DFT results

crystal	space group	case	method	result
BaSiP2	C2/c	-	r²SCAN	ρ 3.80 g/cm³; formation energy with respect to competing phases -16 meV per atom; cohesive energy (E_coh) 4.26 eV atom⁻¹
Sc2GaHfSe6	C2/m	-	r²SCAN+rVV10	net spin moment 0.00 μ_B/atom
yttrium nickel sulfide Y4NiS3	P2/c, no. 13	(10-1) face, spin-paired calculation	r²SCAN	specific surface energy 0.84 J m⁻²
Sc-Ni-Ru compound Sc2NiRu	Fm-3m, no. 225	(331) face	r²SCAN	specific surface energy 1.96 J m⁻²